Simulation summary

DFT (PBEsol) predicts that Si3GeC2 in P21, No. 4 (remark: doubtful: the cell and its end members may not have kept one structure) has an excess enthalpy over a mechanical mixture of Cmc21 SiGe and Cmc21 SiC of -60.29 meV per atom.